PET-OMat-S (machine-learned potential) run on PtUP2 in #129 finished: elastic stiffness c11 = 181.8 GPa, elastic stiffness c12 = 207.1 GPa, elastic stiffness c13 = 73.77 GPa, elastic stiffness c33 = 198.2 GPa, elastic stiffness c44 = 33.27 GPa
GGA-PBEsol run on Fe2Ba2OSe2Br2 in #139 (remark: doubtful: the cell is unstable against strain in DFT) finished: elastic stiffness c11 = 72.37 GPa, elastic stiffness c12 = 77.66 GPa, elastic stiffness c13 = 34.59 GPa, elastic stiffness c33 = 89.42 GPa, elastic stiffness c44 = 27.76 GPa
GGA-PBEsol run on Fe7Ge in #139 (remark: doubtful: the cell is unstable against strain in DFT) finished: elastic stiffness c11 = 165.1 GPa, elastic stiffness c12 = 250.4 GPa, elastic stiffness c13 = 149.8 GPa, elastic stiffness c33 = 247.7 GPa, elastic stiffness c44 = 68.77 GPa
PET-OMAD-S (machine-learned potential) run on Ta3Al4 in I4/mmm finished: elastic stiffness c11 = 119.1 GPa, elastic stiffness c12 = 159.4 GPa, elastic stiffness c13 = 123.6 GPa, elastic stiffness c33 = 200.2 GPa, elastic stiffness c44 = 88.05 GPa
DFT-LDA run on Be4NaAs3 in #123 (remark: doubtful: the cell is unstable against strain in DFT) finished: elastic stiffness c11 = 159.9 GPa, elastic stiffness c12 = 4.40 GPa, elastic stiffness c13 = 20.03 GPa, elastic stiffness c33 = 84.20 GPa, elastic stiffness c44 = -8.55 GPa
r²SCAN run on RbCl3 in #166, keeping the KCl3 lattice finished: elastic stiffness c11 = 14.96 GPa, elastic stiffness c12 = 18.72 GPa, elastic stiffness c13 = 19.34 GPa, elastic stiffness c33 = 29.47 GPa, elastic stiffness c44 = -4.62 GPa
optPBE-vdW run on carbon disulfide in #136 finished: elastic stiffness c11 = 5.22 GPa, elastic stiffness c12 = 5.16 GPa, elastic stiffness c13 = 4.86 GPa, elastic stiffness c33 = 8.01 GPa, elastic stiffness c44 = 2.60 GPa
EAM (force field) run on AlCu3Ni3Pt in #160 finished: elastic stiffness c11 = 212.2 GPa, elastic stiffness c12 = 94.96 GPa, elastic stiffness c13 = 61.93 GPa, elastic stiffness c33 = 222.4 GPa, elastic stiffness c44 = 31.04 GPa
PET-OMat-S (machine-learned potential) run on CuNi5Sb2 in #166 finished: elastic stiffness c11 = 236.1 GPa, elastic stiffness c12 = 131.4 GPa, elastic stiffness c13 = 100.4 GPa, elastic stiffness c33 = 264.7 GPa, elastic stiffness c44 = 23.82 GPa
rev-vdW-DF2 run on CH4N2O in #129 finished: elastic stiffness c11 = 33.34 GPa, elastic stiffness c12 = 13.48 GPa, elastic stiffness c13 = 10.97 GPa, elastic stiffness c33 = 53.04 GPa, elastic stiffness c44 = -0.51 GPa
GAM run on PtNb in #221 (remark: doubtful: the cell is unstable against strain in DFT) finished: elastic stiffness c11 = 99.69 GPa, elastic stiffness c12 = 251.3 GPa, elastic stiffness c44 = 73.03 GPa
MACE-MPA-0 (machine-learned potential) run on Zn3Cu4 in #139 finished: elastic stiffness c11 = 108.9 GPa, elastic stiffness c12 = 115.0 GPa, elastic stiffness c13 = 102.5 GPa, elastic stiffness c33 = 126.4 GPa, elastic stiffness c44 = 75.38 GPa
GGA-PBEsol run on Sn6CoLa in #123 (remark: doubtful: the cell is unstable against strain in DFT) finished: elastic stiffness c11 = 47.17 GPa, elastic stiffness c12 = 89.55 GPa, elastic stiffness c13 = 53.45 GPa, elastic stiffness c33 = 79.87 GPa, elastic stiffness c44 = -9.91 GPa
PET-OMat-S (machine-learned potential) run on Cu3AgMo2Ti2 in #99 finished: elastic stiffness c11 = 143.7 GPa, elastic stiffness c12 = 176.9 GPa, elastic stiffness c13 = 103.4 GPa, elastic stiffness c33 = 222.2 GPa, elastic stiffness c44 = -4.56 GPa
HSE run on HgAt in #225 (remark: doubtful: the cell is unstable against strain in DFT) finished: elastic stiffness c11 = -3.17 GPa, elastic stiffness c12 = 40.09 GPa, elastic stiffness c44 = 3.96 GPa
PET-OMat-S (machine-learned potential) run on AlMoNb2 in #225 finished: elastic stiffness c11 = 164.1 GPa, elastic stiffness c12 = 173.0 GPa, elastic stiffness c44 = 50.98 GPa
GGA-PBEsol run on Na4SO5 in #79 (remark: doubtful: the cell is unstable against strain in DFT) finished: elastic stiffness c11 = -21.96 GPa, elastic stiffness c12 = 101.5 GPa, elastic stiffness c13 = 35.32 GPa, elastic stiffness c33 = 82.19 GPa, elastic stiffness c44 = 38.44 GPa
MACE-MPA-0 (machine-learned potential) run on PdBaSe3 in #194 finished: elastic stiffness c11 = 56.86 GPa, elastic stiffness c12 = 50.09 GPa, elastic stiffness c13 = 24.91 GPa, elastic stiffness c33 = 41.29 GPa, elastic stiffness c44 = -8.99 GPa
GGA-PBEsol run on NiRhMnHf in #216 (remark: doubtful: the cell is unstable against strain in DFT) finished: elastic stiffness c11 = 140.1 GPa, elastic stiffness c12 = 189.4 GPa, elastic stiffness c44 = 77.88 GPa
SevenNet-0 (machine-learned potential) run on ZrFePb2O6 in Fm-3m finished: elastic stiffness c11 = 75.80 GPa, elastic stiffness c12 = 125.4 GPa, elastic stiffness c44 = 42.73 GPa
MACE-MPA-0 (machine-learned potential) run on SnAgRhTi in #216 (remark: doubtful: the cell is unstable against strain in DFT) finished: elastic stiffness c11 = 134.9 GPa, elastic stiffness c12 = 150.8 GPa, elastic stiffness c44 = 42.95 GPa
r²SCAN+D3(BJ) run on CClP in I4mm, at 1.5 GPa finished: elastic stiffness c11 = 11.55 GPa, elastic stiffness c12 = 17.29 GPa, elastic stiffness c13 = 5.99 GPa, elastic stiffness c33 = 40.89 GPa, elastic stiffness c44 = -3.42 GPa
PET-OMat-S (machine-learned potential) run on CrNa6S4 in #186 finished: elastic stiffness c11 = 32.84 GPa, elastic stiffness c12 = 45.00 GPa, elastic stiffness c13 = 21.36 GPa, elastic stiffness c33 = 42.07 GPa, elastic stiffness c44 = 6.64 GPa
GGA-PBEsol run on Pb2Y in #141 (remark: doubtful: the cell is unstable against strain in DFT) finished: elastic stiffness c11 = 20.72 GPa, elastic stiffness c12 = 81.55 GPa, elastic stiffness c13 = 46.83 GPa, elastic stiffness c33 = 67.54 GPa, elastic stiffness c44 = -17.75 GPa